Compound & Space group & Theory & Theoretical band gap by G0W0, before the exciton [eV] \\
\hline
Mg2NF & I41/amd & G0W0@r²SCAN, before the exciton & 4.69 \\
F6 O2 P1 Sb1 & P$\bar{1}$ & G0W0@r²SCAN, before the exciton & 9.38 \\
As1 O3 Y1 & R3m & G0W0@r²SCAN, before the exciton & 6.63 \\
wolframite InTaO$_{4}$ & - & G0W0@r²SCAN, before the exciton & 5.72 \\
Ba1 O4 Sn3 & P$\bar{6}$2c & G0W0@r²SCAN, before the exciton & 3.11 \\
Ag2 Sn1 Te4 Zn1 & I$\bar{4}$ & G0W0@r²SCAN, before the exciton & 0.87 \\
Zn3(BO3)(PO4) & Pna21 & G0W0@r²SCAN, before the exciton & 6.18 \\
Li1 O4 P1 Rb2 & Cmc2$_{1}$ & G0W0@r²SCAN, before the exciton & 8.18 \\
Mg3 Mo1 O6 & R3 & G0W0@r²SCAN, before the exciton & 4.50 \\
Be8 Cd7 O16 Sn1 & I$\bar{4}$ & G0W0@r²SCAN, before the exciton & 1.56 \\
orthorhombic LaScO3 & Pnma & G0W0@r²SCAN, before the exciton & 6.98 \\
Al1 Ba1 In1 Te4 & P4/nbm & G0W0@r²SCAN, before the exciton & 2.16 \\
Na6 O24 P4 Si2 Zn1 Zr3 & P1 & G0W0@r²SCAN, before the exciton & 7.66 \\
ordered GeSe$_{0.875}$S$_{0.125}$ & P$\bar{1}$ & G0W0@r²SCAN, before the exciton & 1.60 \\
Al14 Ca11 O32 & C2 & G0W0@r²SCAN, before the exciton & 6.14 \\
zinc-blende BeO & - & G0W0@r²SCAN, before the exciton & 10.19 \\